PBEsol gives La2Ni2SiP (P-6m2) an electrical resistivity at 300 K of 46 μΩ-cm.
r2SCAN predicts that Sn2Pd2CuAg3 (Amm2) has an electrical resistivity at 300 K of 16 μΩ-cm.